Simulation summary

1. low-cristobalite SiO₂(101) (single-silanol coverage: 4.9 nm⁻²), band of the Mg-O stretch of OH2 bonded to Mg (one mode per cell) at the reacting site before the step Mg-O-H* + HfCl4 → Mg-O-HfCl3* + HCl (earlier: MgCp2 binds at O-H and loses Cp as CpH, then H2O replaces the grafted group's Cp with OH, releasing CpH), 1.6 nm² cell: rev-vdW-DF2 (remark: not checked against measurements; other bonds also changed, which the equation doesn't show; less sure, as it couples to atoms that were held) IR intensity per cell with the field normal to the surface 24 km/mol